Relaxed structures from a DFT study of Be on Al's site next to Hf on Al's site in AlN (P63mc)

They can include metastable forms and reference structures, such as a clean host or a free molecule. Learned potentials proposed many of the starting structures, and made any amorphous part.

A periodic cell (Al148BeHfN150, charge +1, net moment 1 μB), relaxed in HSE06:
300
Lattice="15.5237 0 0 -7.7618 13.4439 0 0 0 14.9044" pbc="T T T"
Al 0.031 1.85 0.002
Al 1.56 4.495 0
Al 10.855 4.488 -0.001
Al 3.096 7.158 -0.001
Al 9.319 7.156 0
Al 7.789 9.805 0.002
Al -6.151 12.549 0.001
N -0.003 1.794 1.897
N 3.102 1.792 1.895
N 6.21 1.793 1.895
N 9.314 1.795 1.892
N 12.421 1.799 1.891
N -1.552 4.482 1.894
N 1.553 4.482 1.897
N 4.656 4.481 1.895
N 7.759 4.482 1.893
N 10.864 4.483 1.897
N -3.106 7.171 1.895
N 0 7.169 1.893
N 3.104 7.169 1.898
N 6.209 7.17 1.893
N 9.313 7.169 1.897
N -4.658 9.86 1.896
N -1.553 9.86 1.895
N 1.551 9.857 1.891
N 4.657 9.855 1.893
N 7.762 9.859 1.897
N -6.208 12.548 1.895
N -0.006 12.55 1.894
N -3.105 12.55 1.895
N 6.208 12.547 1.965
N 3.108 12.547 2.151
Al 1.556 0.899 2.49
Al 4.658 0.898 2.482
Al 7.76 0.898 2.482
Al 13.97 0.933 2.524
Al 10.863 0.956 2.5
Al 0.002 3.595 2.488
Al 3.106 3.586 2.483
Al 6.208 3.585 2.481
Al 9.308 3.591 2.479
Al 12.42 3.601 2.485
Al -1.553 6.277 2.48
Al 1.55 6.274 2.484
Al 4.656 6.271 2.483
Al 7.761 6.271 2.481
Al 10.867 6.276 2.485
Al -3.103 8.962 2.482
Al -0.004 8.958 2.477
Al 3.096 8.956 2.488
Al 6.212 8.951 2.486
Al 9.321 8.956 2.489
Al -4.648 11.65 2.487
Al 1.497 11.623 2.493
Al 7.798 11.635 2.519
Al -1.558 11.652 2.48
Al 4.681 11.6 2.551
N 1.549 0.895 4.386
N 4.656 0.897 4.379
N 7.761 0.897 4.378
N 10.869 0.902 4.395
N 13.971 0.901 4.402
N -0.001 3.584 4.383
N 3.104 3.585 4.38
N 6.209 3.586 4.378
N 9.313 3.585 4.377
N 12.419 3.584 4.381
N -1.553 6.274 4.377
N 1.551 6.274 4.38
N 4.657 6.274 4.379
N 7.761 6.274 4.378
N 10.866 6.274 4.38
N -3.106 8.963 4.379
N 0 8.963 4.376
N 3.106 8.963 4.383
N 6.209 8.964 4.384
N 9.312 8.963 4.384
N 1.549 11.65 4.39
N 4.662 11.643 4.422
N -4.659 11.652 4.383
N -1.553 11.652 4.378
N 7.766 11.65 4.399
Al 0.005 1.798 4.984
Al 3.107 1.794 4.968
Al 6.207 1.795 4.966
Al 9.305 1.798 4.972
Al 12.421 1.802 4.989
Al -1.553 4.486 4.969
Al 1.554 4.483 4.968
Al 4.657 4.481 4.966
Al 7.76 4.482 4.966
Al 10.864 4.483 4.966
Al -3.105 7.171 4.966
Al -0.002 7.17 4.966
Al 3.104 7.165 4.967
Al 6.21 7.165 4.968
Al 9.313 7.168 4.968
Al 4.656 9.842 4.993
Al -4.656 9.858 4.969
Al -1.553 9.859 4.965
Al 1.55 9.851 4.972
Al 7.763 9.853 4.982
Al -6.203 12.549 4.983
Al -3.104 12.549 4.967
Al 3.099 12.549 4.983
Al -0.009 12.553 4.97
Al 6.218 12.551 4.992
N -0.002 1.793 6.879
N 3.105 1.793 6.864
N 6.208 1.793 6.863
N 9.312 1.794 6.865
N 12.42 1.793 6.88
N -1.553 4.483 6.864
N 1.552 4.481 6.864
N 4.657 4.481 6.863
N 7.761 4.481 6.863
N 10.865 4.481 6.863
N -3.105 7.171 6.863
N -0.001 7.171 6.862
N 3.104 7.169 6.864
N 6.209 7.169 6.864
N 9.313 7.17 6.864
N -4.657 9.859 6.865
N -1.553 9.859 6.861
N 1.551 9.857 6.865
N 4.656 9.857 6.883
N 7.761 9.86 6.878
N -6.211 12.547 6.878
N -3.106 12.548 6.863
N -0.002 12.549 6.864
N 3.104 12.547 6.876
N 6.211 12.549 6.885
Al 1.55 6.274 7.449
Al 10.866 6.275 7.449
Al -3.104 8.962 7.45
Al 1.546 11.649 7.45
Al -1.555 11.65 7.449
Al 1.557 0.899 7.455
Al 4.657 0.897 7.45
Al 7.758 0.898 7.451
Al 10.861 0.9 7.453
Al 13.972 0.897 7.47
Al 0 3.591 7.452
Al 3.105 3.586 7.45
Al 6.209 3.585 7.45
Al 9.312 3.587 7.451
Al 12.417 3.593 7.453
Al -1.553 6.276 7.451
Al 4.656 6.272 7.45
Al 7.761 6.272 7.451
Al -0.004 8.961 7.451
Al 3.098 8.957 7.454
Al 6.211 8.955 7.457
Al 9.318 8.96 7.452
Al -4.653 11.649 7.453
Al 4.657 11.651 7.465
Al 7.763 11.651 7.469
N 1.556 0.899 9.35
N 4.657 0.897 9.348
N 7.76 0.897 9.348
N 10.861 0.9 9.346
N -0.002 3.59 9.348
N 3.104 3.586 9.347
N 6.209 3.585 9.348
N 9.312 3.586 9.348
N 12.417 3.591 9.348
N -1.553 6.275 9.348
N 1.55 6.275 9.346
N 4.656 6.273 9.348
N 7.761 6.273 9.349
N 10.866 6.275 9.346
N -3.105 8.963 9.347
N -0.003 8.962 9.347
N 3.098 8.959 9.348
N 9.317 8.961 9.348
N -4.654 11.65 9.349
N 1.545 11.649 9.343
N -1.554 11.65 9.345
N 13.97 0.893 9.377
N 6.209 8.957 9.351
N 4.658 11.652 9.372
N 7.757 11.653 9.377
Al 0.01 1.802 9.926
Al 3.109 1.796 9.934
Al 6.208 1.794 9.934
Al 9.308 1.796 9.934
Al 12.405 1.802 9.925
Al -1.554 4.486 9.934
Al 1.554 4.485 9.931
Al 4.657 4.481 9.933
Al 7.76 4.48 9.935
Al 10.862 4.485 9.933
Al -3.106 7.171 9.933
Al -0.002 7.171 9.934
Al 3.102 7.165 9.931
Al 6.209 7.164 9.936
Al 9.314 7.166 9.932
Al 4.653 9.844 9.924
Al 7.764 9.845 9.928
Al -4.655 9.857 9.933
Al -1.554 9.859 9.933
Al 1.547 9.858 9.932
Al -3.102 12.549 9.933
Al -0.006 12.548 9.93
Al -6.198 12.552 9.928
Al 3.088 12.552 9.918
Al 6.206 12.547 9.958
N 0.013 1.806 11.822
N 3.107 1.795 11.834
N 6.209 1.794 11.831
N 9.311 1.793 11.834
N 12.401 1.805 11.822
N -1.555 4.483 11.834
N 1.556 4.485 11.828
N 4.657 4.481 11.832
N 7.761 4.48 11.834
N 10.86 4.485 11.829
N -3.107 7.171 11.831
N -0.001 7.172 11.832
N 3.103 7.164 11.827
N 6.208 7.167 11.836
N 9.313 7.165 11.829
N 4.65 9.839 11.82
N 7.763 9.842 11.825
N -4.657 9.858 11.833
N -1.553 9.86 11.831
N 1.549 9.86 11.83
N -3.1 12.55 11.83
N -6.195 12.553 11.826
N -0.006 12.55 11.826
N 3.081 12.554 11.811
N 6.202 12.547 11.915
Al 1.559 0.902 12.413
Al 4.66 0.898 12.417
Al 7.757 0.897 12.417
Al 10.858 0.897 12.413
Al 13.969 0.954 12.362
Al 0.005 3.601 12.414
Al 3.106 3.588 12.417
Al 6.209 3.585 12.417
Al 9.312 3.584 12.42
Al 12.41 3.599 12.414
Al -1.554 6.279 12.417
Al 1.55 6.274 12.416
Al 4.654 6.27 12.417
Al 7.762 6.27 12.418
Al 10.866 6.274 12.416
Al 3.091 8.948 12.412
Al -3.102 8.962 12.417
Al -0.003 8.964 12.419
Al 6.205 8.956 12.414
Al 9.323 8.951 12.414
Al -4.642 11.649 12.414
Al 1.533 11.65 12.413
Al 4.597 11.62 12.361
Al 7.805 11.625 12.37
Al -1.551 11.652 12.419
N 10.873 0.809 14.325
N 1.547 0.896 14.318
N 4.658 0.897 14.316
N 7.759 0.898 14.313
N 13.969 1.041 14.269
N 0.009 3.615 14.312
N 3.104 3.587 14.316
N 6.209 3.585 14.315
N 9.319 3.566 14.32
N 12.402 3.6 14.314
N -1.552 6.28 14.315
N 1.549 6.275 14.313
N 4.654 6.274 14.316
N 7.761 6.272 14.317
N 10.868 6.273 14.315
N 3.08 8.935 14.309
N 9.331 8.942 14.313
N -3.098 8.963 14.315
N 0.007 8.975 14.317
N 6.195 8.982 14.32
N -4.628 11.648 14.314
N 4.455 11.61 14.27
N 7.862 11.589 14.278
N -1.534 11.655 14.316
N 1.588 11.689 14.316
Be 3.024 12.542 14.459
Hf 6.153 12.547 14.82
Al 3.112 1.797 14.902
Al 6.212 1.794 14.901
Al 9.325 1.755 14.894
Al 12.363 1.823 14.896
Al -1.557 4.491 14.899
Al 4.659 4.481 14.902
Al 7.763 4.472 14.899
Al -3.104 7.172 14.901
Al 0.002 7.179 14.899
Al 6.205 7.167 14.9
Al 4.595 9.828 14.898
Al -4.646 9.853 14.902
Al -1.546 9.863 14.9
Al 1.562 9.89 14.891
Al -3.081 12.55 14.902
Al 0.026 12.554 14.896

A periodic cell (Al148BeHfN150), relaxed in HSE06:
300
Lattice="15.5237 0 0 -7.7618 13.4439 0 0 0 14.9044" pbc="T T T"
N 1.56 9.693 1.846
N -0.14 12.638 1.846
N 3.257 12.636 1.822
N 0.009 1.798 1.897
N 3.1 1.797 1.896
N 6.184 1.823 1.893
N 9.313 1.789 1.9
N 12.449 1.824 1.895
N -1.549 4.482 1.895
N 1.553 4.476 1.896
N 4.655 4.481 1.895
N 7.762 4.483 1.898
N 10.868 4.484 1.898
N -0.011 7.138 1.893
N 3.118 7.134 1.893
N -3.105 7.17 1.898
N 6.211 7.17 1.898
N 9.315 7.171 1.897
N -4.657 9.86 1.898
N -1.546 9.863 1.896
N 4.654 9.86 1.9
N 7.765 9.86 1.898
N -6.208 12.551 1.895
N -3.139 12.555 1.893
N 6.252 12.558 1.895
Hf 1.583 11.67 2.3
Al 1.552 0.898 2.482
Al 4.646 0.904 2.481
Al 10.909 0.941 2.458
Al 13.983 0.904 2.478
Al 7.728 0.961 2.482
Al 0.001 3.585 2.482
Al 3.104 3.585 2.482
Al 6.204 3.602 2.485
Al 9.316 3.589 2.479
Al 12.427 3.598 2.482
Al -1.561 6.261 2.485
Al 1.554 6.261 2.481
Al 4.668 6.261 2.485
Al 7.764 6.276 2.482
Al 10.865 6.275 2.482
Al -0.027 8.906 2.482
Al 3.143 8.902 2.482
Al -3.109 8.96 2.482
Al 6.214 8.963 2.479
Al 9.314 8.961 2.482
Al -4.673 11.651 2.485
Al -1.615 11.657 2.482
Al 4.717 11.666 2.458
Al 7.776 11.653 2.482
N 1.554 0.897 4.382
N 4.658 0.897 4.382
N 7.759 0.901 4.377
N 10.871 0.902 4.369
N 13.975 0.899 4.38
N 0.001 3.587 4.382
N 3.106 3.586 4.382
N 6.21 3.589 4.384
N 9.315 3.587 4.379
N 12.421 3.591 4.382
N -1.553 6.275 4.384
N 1.553 6.275 4.382
N 4.66 6.273 4.384
N 7.763 6.275 4.381
N 10.867 6.276 4.381
N -3.102 8.964 4.381
N 0 8.96 4.377
N 3.107 8.958 4.377
N 6.211 8.963 4.379
N 9.316 8.963 4.381
N -4.657 11.651 4.384
N -1.555 11.653 4.377
N 1.556 11.654 4.386
N 4.664 11.653 4.369
N 7.767 11.651 4.382
Al 0.002 1.794 4.968
Al 3.104 1.794 4.968
Al 6.206 1.798 4.973
Al 9.319 1.796 4.963
Al 12.425 1.798 4.964
Al -1.551 4.482 4.971
Al 1.553 4.48 4.968
Al 4.657 4.482 4.972
Al 7.764 4.484 4.968
Al 10.867 4.483 4.967
Al -3.105 7.17 4.969
Al 0 7.165 4.973
Al 3.108 7.165 4.973
Al 6.212 7.172 4.968
Al 9.315 7.171 4.968
Al 1.555 9.84 4.978
Al -4.658 9.859 4.969
Al -1.553 9.859 4.971
Al 4.662 9.862 4.963
Al 7.763 9.859 4.967
Al -6.209 12.549 4.971
Al -3.11 12.551 4.973
Al -0.016 12.56 4.978
Al 3.131 12.563 4.972
Al 6.217 12.551 4.964
N 0 1.793 6.865
N 3.106 1.793 6.866
N 6.212 1.792 6.87
N 9.315 1.791 6.862
N 12.419 1.793 6.862
N -1.552 4.482 6.868
N 1.553 4.482 6.866
N 4.658 4.482 6.868
N 7.763 4.482 6.866
N 10.867 4.482 6.865
N -3.104 7.171 6.866
N 0.001 7.173 6.869
N 3.105 7.173 6.87
N 6.21 7.172 6.866
N 9.315 7.171 6.866
N -4.656 9.859 6.866
N -1.549 9.861 6.869
N 1.553 9.859 6.866
N 4.655 9.861 6.862
N 7.762 9.86 6.865
N -6.209 12.548 6.868
N -3.102 12.547 6.869
N 0 12.549 6.865
N 3.106 12.549 6.861
N 6.21 12.548 6.862
Al 1.552 0.897 7.453
Al 4.657 0.898 7.454
Al 7.765 0.898 7.461
Al 10.868 0.898 7.455
Al 13.971 0.896 7.453
Al 0 3.585 7.453
Al 3.105 3.586 7.453
Al 6.211 3.587 7.454
Al 9.315 3.584 7.453
Al 12.419 3.584 7.453
Al -1.553 6.274 7.454
Al 1.553 6.274 7.455
Al 4.659 6.275 7.454
Al 7.763 6.275 7.453
Al 10.866 6.274 7.453
Al -3.105 8.963 7.453
Al 0.002 8.964 7.462
Al 3.107 8.965 7.461
Al 6.209 8.965 7.453
Al 9.313 8.963 7.453
Al -4.658 11.651 7.454
Al -1.55 11.653 7.462
Al 1.555 11.653 7.456
Al 4.659 11.653 7.455
Al 7.761 11.652 7.453
N 1.552 0.897 9.349
N 4.657 0.897 9.35
N 10.867 0.893 9.347
N 13.97 0.896 9.349
N 0 3.585 9.349
N 3.105 3.585 9.349
N 6.211 3.586 9.35
N 9.315 3.582 9.349
N 12.418 3.582 9.35
N 1.553 6.274 9.35
N 4.658 6.275 9.35
N 10.866 6.273 9.35
N -3.105 8.963 9.349
N 6.207 8.965 9.35
N 9.313 8.963 9.35
N 1.552 11.652 9.35
N 4.654 11.654 9.347
N 7.759 11.652 9.35
N 7.765 0.892 9.36
N -1.553 6.274 9.35
N 7.762 6.274 9.351
N 0.005 8.966 9.361
N 3.102 8.968 9.36
N -4.658 11.652 9.35
N -1.547 11.655 9.361
Al -0.003 1.791 9.937
Al 3.103 1.793 9.936
Al 6.21 1.793 9.936
Al 9.322 1.791 9.945
Al 12.416 1.788 9.943
Al -1.554 4.479 9.936
Al 1.552 4.48 9.936
Al 4.657 4.482 9.935
Al 7.764 4.481 9.938
Al 10.867 4.48 9.938
Al -3.106 7.169 9.937
Al 0 7.168 9.937
Al 3.105 7.171 9.936
Al 6.21 7.173 9.938
Al 9.314 7.17 9.937
Al -4.659 9.859 9.937
Al -1.554 9.859 9.938
Al 4.659 9.867 9.945
Al 7.76 9.86 9.938
Al -6.213 12.548 9.936
Al -3.106 12.55 9.937
Al 3.102 12.547 9.95
Al 6.204 12.548 9.943
Al 1.555 9.87 9.96
Al 0.011 12.544 9.96
N -0.001 1.792 11.832
N 3.103 1.793 11.833
N 6.206 1.795 11.83
N 9.322 1.79 11.838
N 12.415 1.786 11.837
N -1.555 4.478 11.833
N 1.551 4.48 11.833
N 4.657 4.482 11.831
N 7.765 4.481 11.835
N 10.866 4.48 11.834
N -3.107 7.169 11.834
N -0.001 7.167 11.832
N 3.105 7.167 11.83
N 6.21 7.174 11.835
N 9.314 7.171 11.835
N -4.659 9.858 11.834
N -1.557 9.856 11.832
N 4.658 9.868 11.838
N 7.76 9.86 11.834
N -6.214 12.548 11.833
N -3.108 12.549 11.832
N 3.096 12.543 11.836
N 6.202 12.548 11.837
N 1.554 9.873 11.869
N 0.013 12.542 11.869
Al 1.549 0.896 12.419
Al 4.655 0.898 12.418
Al 7.764 0.908 12.414
Al 13.968 0.895 12.424
Al -0.002 3.583 12.419
Al 3.104 3.585 12.418
Al 6.21 3.588 12.417
Al 9.318 3.579 12.426
Al 12.416 3.577 12.422
Al -1.556 6.269 12.418
Al 1.553 6.272 12.418
Al 4.659 6.274 12.417
Al 7.762 6.274 12.421
Al 10.865 6.271 12.421
Al -3.109 8.96 12.42
Al -0.006 8.959 12.413
Al 3.116 8.96 12.414
Al 6.206 8.969 12.426
Al 9.31 8.963 12.421
Al -1.559 11.648 12.413
Al -4.663 11.652 12.418
Al 7.753 11.654 12.422
Al 10.87 0.876 12.462
Al 1.579 11.667 12.511
Al 4.641 11.665 12.462
N 10.873 0.844 14.339
N 1.552 0.897 14.316
N 4.654 0.899 14.317
N 7.752 0.92 14.304
N 13.977 0.9 14.318
N 0 3.585 14.316
N 3.105 3.586 14.316
N 6.208 3.592 14.313
N 9.317 3.574 14.323
N 12.416 3.576 14.317
N -1.558 6.266 14.314
N 1.553 6.271 14.317
N 4.661 6.27 14.313
N 7.761 6.274 14.319
N 10.864 6.271 14.319
N -0.014 8.949 14.307
N 3.12 8.943 14.304
N -3.109 8.96 14.32
N 6.2 8.971 14.323
N 9.31 8.963 14.319
N -1.572 11.647 14.307
N -4.667 11.651 14.314
N 4.614 11.684 14.339
N 7.752 11.654 14.317
N 1.578 11.667 14.452
Al 1.563 9.819 14.84
Al -0.029 12.577 14.84
Al -0.003 1.792 14.903
Al 3.101 1.794 14.902
Al 6.203 1.805 14.898
Al 9.341 1.759 14.894
Al 12.404 1.765 14.896
Al -1.558 4.471 14.9
Al 1.551 4.478 14.902
Al 4.658 4.482 14.901
Al 7.766 4.477 14.901
Al 10.868 4.473 14.901
Al -3.108 7.165 14.901
Al -0.006 7.156 14.897
Al 3.112 7.159 14.898
Al 6.207 7.176 14.901
Al 9.313 7.17 14.902
Al -4.663 9.859 14.901
Al -1.556 9.857 14.894
Al 4.641 9.899 14.894
Al 7.755 9.865 14.901
Al -6.221 12.549 14.9
Al 6.178 12.55 14.896
Al -3.12 12.551 14.897
Be 3.189 12.597 14.893

A periodic cell (Al148BeHfN150, charge -1, net moment 1 μB), relaxed in HSE06:
300
Lattice="15.5237 0 0 -7.7618 13.4439 0 0 0 14.9044" pbc="T T T"
Al -0.006 1.792 0.003
Al 3.105 1.793 0.002
Al 6.217 1.798 0.01
Al 12.392 1.76 0.008
Al -1.56 4.471 0.001
Al 1.551 4.48 0.003
Al 4.66 4.481 0.001
Al -3.108 7.166 0
Al -0.006 7.162 0.001
Al 3.11 7.167 0.001
Al 6.206 7.178 -0.001
Al 9.311 7.169 -0.001
N 3.328 12.647 1.741
N -0.213 12.639 1.77
N 0.005 1.798 1.9
N 3.106 1.796 1.899
N 6.211 1.812 1.908
N 9.313 1.825 1.869
N 12.425 1.816 1.91
N -1.553 4.479 1.899
N 1.553 4.478 1.901
N 4.66 4.478 1.899
N 7.76 4.492 1.897
N 10.868 4.492 1.898
N -0.016 7.139 1.897
N 3.121 7.137 1.897
N -3.108 7.17 1.899
N 6.211 7.171 1.899
N 9.314 7.172 1.898
N 1.553 9.7 1.882
N -4.66 9.858 1.898
N -1.555 9.855 1.894
N 4.656 9.856 1.9
N 7.764 9.859 1.899
N -6.208 12.551 1.896
N -3.152 12.551 1.891
N 6.263 12.556 1.894
Hf 1.589 11.796 2.245
Al 4.719 11.666 2.449
Al 1.553 0.898 2.482
Al 4.664 0.902 2.48
Al 7.788 0.906 2.507
Al 10.855 0.902 2.485
Al 13.968 0.903 2.477
Al -0.001 3.585 2.484
Al 3.107 3.585 2.484
Al 6.213 3.589 2.487
Al 9.315 3.592 2.473
Al 12.418 3.588 2.485
Al -1.562 6.261 2.486
Al 1.553 6.27 2.483
Al 4.667 6.262 2.486
Al 7.762 6.277 2.483
Al 10.864 6.276 2.484
Al -0.013 8.922 2.492
Al 3.121 8.92 2.491
Al -3.108 8.96 2.482
Al 6.209 8.964 2.479
Al 9.312 8.962 2.483
Al -4.674 11.651 2.486
Al -1.616 11.654 2.47
Al 7.778 11.653 2.484
N 1.554 0.897 4.382
N 4.656 0.898 4.383
N 7.749 0.914 4.408
N 10.882 0.915 4.401
N 13.977 0.9 4.382
N 0.001 3.587 4.384
N 3.106 3.586 4.384
N 6.208 3.592 4.388
N 9.315 3.589 4.378
N 12.422 3.595 4.387
N -1.555 6.273 4.386
N 1.553 6.272 4.385
N 4.661 6.271 4.386
N 7.763 6.277 4.383
N 10.866 6.278 4.384
N 3.114 8.947 4.387
N -3.104 8.965 4.383
N -0.007 8.951 4.388
N 6.211 8.964 4.381
N 9.315 8.963 4.382
N 1.563 11.62 4.427
N -4.657 11.652 4.386
N -1.549 11.656 4.37
N 4.661 11.657 4.363
N 7.767 11.651 4.385
Al 0.002 1.793 4.966
Al 3.105 1.793 4.966
Al 6.204 1.8 4.976
Al 9.319 1.792 4.967
Al 12.427 1.801 4.969
Al -1.552 4.482 4.971
Al 1.553 4.481 4.969
Al 4.658 4.482 4.971
Al 7.764 4.482 4.967
Al 10.866 4.482 4.966
Al -3.105 7.172 4.968
Al -0.002 7.164 4.974
Al 3.108 7.164 4.974
Al 6.21 7.173 4.968
Al 9.314 7.172 4.968
Al 1.557 9.84 4.969
Al -4.657 9.86 4.968
Al -1.548 9.864 4.966
Al 4.655 9.867 4.959
Al 7.762 9.86 4.967
Al -6.209 12.55 4.97
Al -3.101 12.55 4.967
Al 0.019 12.555 4.959
Al 3.102 12.558 4.961
Al 6.209 12.551 4.96
N 0.003 1.794 6.865
N 3.104 1.794 6.865
N 6.205 1.797 6.876
N 9.315 1.795 6.869
N 12.427 1.798 6.87
N -1.551 4.483 6.869
N 1.553 4.481 6.868
N 4.656 4.483 6.869
N 7.763 4.484 6.866
N 10.867 4.484 6.866
N -3.105 7.171 6.867
N -0.001 7.167 6.872
N 3.106 7.167 6.873
N 6.21 7.172 6.867
N 9.314 7.172 6.867
N 1.553 9.845 6.873
N -4.658 9.859 6.866
N -1.551 9.861 6.869
N 4.656 9.861 6.862
N 7.762 9.859 6.866
N -6.209 12.549 6.868
N -3.103 12.547 6.867
N -0.003 12.548 6.865
N 3.111 12.549 6.864
N 6.211 12.549 6.861
Al 10.871 0.896 7.446
Al 1.555 11.648 7.437
Al 1.552 0.898 7.453
Al 4.655 0.898 7.452
Al 7.763 0.895 7.45
Al 13.973 0.897 7.451
Al 0 3.585 7.454
Al 3.105 3.585 7.453
Al 6.21 3.588 7.453
Al 9.315 3.585 7.452
Al 12.42 3.586 7.453
Al -1.553 6.273 7.455
Al 1.553 6.273 7.456
Al 4.659 6.275 7.455
Al 7.762 6.275 7.452
Al 10.866 6.274 7.452
Al -3.104 8.964 7.45
Al 0.003 8.962 7.458
Al 3.105 8.963 7.458
Al 6.207 8.966 7.451
Al 9.313 8.964 7.452
Al -4.657 11.652 7.45
Al -1.547 11.655 7.456
Al 4.657 11.654 7.45
Al 7.76 11.653 7.45
N 1.552 0.898 9.35
N 4.653 0.898 9.347
N 10.869 0.894 9.342
N 13.973 0.896 9.347
N 6.21 3.589 9.349
N 9.314 3.587 9.348
N 12.418 3.586 9.35
N 10.865 6.275 9.349
N -3.107 8.962 9.347
N 6.208 8.964 9.348
N 9.312 8.963 9.35
N 1.552 11.65 9.339
N -4.66 11.651 9.347
N 4.657 11.653 9.345
N 7.76 11.652 9.348
N 7.763 0.893 9.353
N 0 3.585 9.351
N 3.104 3.586 9.351
N -1.553 6.274 9.352
N 1.552 6.273 9.352
N 4.658 6.275 9.352
N 7.761 6.276 9.35
N 0.003 8.963 9.358
N 3.104 8.965 9.358
N -1.55 11.653 9.357
Al -0.003 1.792 9.939
Al 3.103 1.793 9.938
Al 6.209 1.793 9.928
Al 9.321 1.791 9.933
Al 12.416 1.789 9.937
Al -1.555 4.479 9.939
Al 1.551 4.481 9.939
Al 4.657 4.482 9.937
Al 7.763 4.482 9.937
Al 10.867 4.481 9.937
Al -3.106 7.17 9.937
Al 0 7.17 9.939
Al 3.104 7.172 9.938
Al 6.209 7.174 9.939
Al 9.313 7.171 9.937
Al -4.659 9.859 9.935
Al -1.553 9.856 9.933
Al 4.657 9.866 9.942
Al 7.759 9.861 9.937
Al -6.213 12.548 9.935
Al 0.012 12.543 9.95
Al 3.1 12.545 9.94
Al 6.204 12.549 9.94
Al -3.108 12.55 9.931
Al 1.554 9.871 9.953
N -0.001 1.793 11.835
N 3.103 1.794 11.835
N 6.203 1.797 11.82
N 9.322 1.794 11.823
N 12.418 1.789 11.828
N -1.555 4.479 11.835
N 1.551 4.481 11.836
N 4.656 4.482 11.833
N 7.762 4.482 11.832
N 10.868 4.482 11.831
N -3.107 7.169 11.833
N -0.001 7.168 11.834
N 3.103 7.169 11.833
N 6.209 7.174 11.835
N 9.313 7.171 11.834
N -4.66 9.859 11.832
N -1.558 9.851 11.824
N 4.657 9.864 11.833
N 7.759 9.86 11.833
N -6.215 12.549 11.831
N 3.096 12.542 11.826
N -3.114 12.552 11.823
N 6.205 12.551 11.831
N 1.553 9.875 11.86
N 0.011 12.541 11.858
Al 1.549 0.897 12.422
Al 4.659 0.898 12.42
Al 7.765 0.91 12.4
Al 10.869 0.878 12.448
Al 13.965 0.896 12.427
Al -0.002 3.584 12.423
Al 3.104 3.586 12.423
Al 6.21 3.585 12.42
Al 9.317 3.581 12.418
Al 12.415 3.575 12.425
Al -1.555 6.271 12.421
Al 1.552 6.275 12.423
Al 4.657 6.275 12.421
Al 7.76 6.274 12.422
Al 10.865 6.271 12.422
Al -3.108 8.961 12.42
Al -0.002 8.964 12.418
Al 3.11 8.965 12.42
Al 6.203 8.97 12.427
Al 9.31 8.964 12.421
Al -1.564 11.645 12.397
Al -4.663 11.653 12.417
Al 4.643 11.664 12.449
Al 7.752 11.655 12.422
Al 1.579 11.667 12.513
N 1.552 0.899 14.319
N 4.659 0.899 14.319
N 7.753 0.925 14.279
N 10.873 0.853 14.315
N 13.973 0.902 14.321
N 0 3.586 14.32
N 3.105 3.586 14.32
N 6.208 3.589 14.315
N 9.316 3.583 14.309
N 12.415 3.575 14.32
N -1.559 6.267 14.316
N 1.552 6.273 14.32
N 4.66 6.271 14.316
N 7.759 6.275 14.318
N 10.863 6.272 14.318
N 3.113 8.95 14.309
N -3.112 8.958 14.318
N -0.012 8.952 14.31
N 6.2 8.971 14.322
N 9.308 8.963 14.318
N -1.592 11.637 14.278
N -4.671 11.65 14.312
N 4.631 11.678 14.316
N 7.754 11.655 14.315
N 1.568 11.671 14.446
Al -0.053 12.576 14.81
Al 9.34 1.763 14.882
Al 7.766 4.476 14.902
Al 10.865 4.472 14.902
Al 1.559 9.831 14.888
Al -4.663 9.86 14.902
Al -1.556 9.858 14.895
Al 4.637 9.903 14.897
Al 7.752 9.865 14.902
Al -6.221 12.549 14.903
Al -3.12 12.548 14.898
Al 6.178 12.549 14.897
Be 3.222 12.608 14.887
